Crystal & Space group & Method & Magnetic moment [μB per atom] \\
\hline
Ba2CdWO6 & P-3m1 & HSE06 hybrid DFT & 0.0 \\
Sr2YbIn2H2 & I4/mmm & r2SCAN meta-GGA & 0.0 \\
shandite-type Co3InSnS2 & - & r2SCAN meta-GGA & 0.0 \\
BaSn(BO3)2 & R-3 & r2SCAN meta-GGA & 0.0 \\